Task: estimate the r2SCAN+rVV10 result for Bi₂O₂BrCl₃ (Cm, monoclinic).
Answer: density 6.10 g/cm³, energy above the lowest-energy combination of other phases 29 meV atom⁻¹ and energy of cohesion 3.16 eV/atom

Q: What does r2SCAN meta-GGA give for double perovskite NaCa₂IO₆?
A: The lattice thermal conductivity along the most conductive direction at 300 K (BTE, r2SCAN) is 2.79 W/m-K, the phonon mean free path at which the normalized cumulative κL reaches 0.5 (BTE with r2SCAN, T = 300 K) is 19.4 nm, the average lattice thermal conductivity κL at 300 K without isotope scattering (Boltzmann transport equation, r2SCAN) is 2.62 W/m-K and the four-phonon scattering fraction for heat-carrying modes at 300 K from the Boltzmann transport equation with r2SCAN is 13 %.

Task: estimate the PBE with spin-orbit coupling, by independent particles and with the shift to r2SCAN+rVV10's gap, at long wavelengths result for germanium selenide (Cmcm, orthorhombic) (gap: own, wavelength: 589, thickness: 500).
Answer: independent-particle refractive index with SOC in the long-wavelength limit 5.44 and independent-particle birefringence in the long-wavelength limit including SOC 2.389

Task: estimate the r2SCAN+rVV10 result for CaHgCl4 (I41/a).
Answer: density 4.21 g/cm³ and energy above the lowest-energy combination of other phases 28 meV atom⁻¹

Q: What does HSE06 hybrid DFT give for NaCdSb (P6₃mc, hexagonal)?
A: The calculated Eg^dir is 0.43 eV.

Task: estimate the DFT (PBEsol) result for MoSi (P4/nmm).
Answer: heat of formation -0.5 eV/atom

Task: estimate the r2SCAN meta-GGA result for Li3Ag3H2 (R-3m).
Answer: photon-energy span of the optically clear window above the lowest-lying plasmon mode 0.14 eV, width of the photon-energy range with indefinite permittivity 0.67 eV, chroma C* 5, CIE 1976 lightness (L*) 90, redness (a*) -4 and CIELAB yellow-blue coordinate b* 2

Q: What does HSE06 hybrid DFT give for CsPS₂F₂ (Amm2, orthorhombic)?
A: The calculated Eg^dir is 4.75 eV.

Q: What does a learned potential, harmonic, on a structure that the potential relaxed and DFT didn't give for Ba₃RuC₄N₄ (Cm, monoclinic)?
A: The lowest zone-center optical phonon frequency (MLIP, imaginary shown as negative) is 43 cm-1, the ω_max(Γ) (MLIP, no LO-TO splitting) is 1881 cm-1, the lowest phonon frequency at cell-doubling wavevectors from a machine-learning potential (negative if imaginary) is -35 cm-1, the wavenumber of the largest imaginary mode from a machine-learned force field (written as negative, 0 if absent) is -35 cm-1 and the maximum phonon frequency (machine-learning potential) is 1920 cm-1.

Task: estimate the r2SCAN meta-GGA result for Ga₂Al₄Si₅P₅ (P4̄m2, tetragonal).
Answer: density 2.74 g/cm³, energy of cohesion 4.18 eV/atom and Fermi-level density of states 0.057 per eV per atom

Q: What does DFT (PBEsol) give for LiCa₂NiN₂ (Pmmm, orthorhombic)?
A: The ρel-ph (T = 300 K, lowest-resistivity direction) is 1.04 μΩ-cm, the ratio of the largest to the smallest principal resistivity is 147.52, the phonon contribution to the electrical resistivity at 77 K (Ziman formula) is 0.22 μΩ-cm, the phonon-limited TCR at 300 K is 0.47 % per K, the Drude relaxation time at 300 K is 149.0 fs and the ħω_p (PBEsol) is 3.29 eV.

Q: What does r2SCAN meta-GGA give for Rb₂BaSnF₆ (R3, rhombohedral) (remark: without LO-TO splitting)?
A: The top zone-centre optical mode is 382 cm-1.